DFT results

With r²SCAN+rVV10, we obtain for the band of the bend of OH bonded to Si (mixed with the Si-O stretch of OH bonded to Si; motion of the slab's own bonds; the lower in wavenumber of 2 such; one mode per cell) at the reacting site before the step O-MoCl4* + H2O → O-MoCl3(OH)* + HCl (earlier: MoCl5 binds at O-H and loses Cl as HCl) on α-cristobalite SiO2(101) with 4.9 single silanols per nm² (1.6 nm² cell) (remark: not checked against measurements) an infrared intensity (per cell, field normal to the surface) of 4.6 km/mol.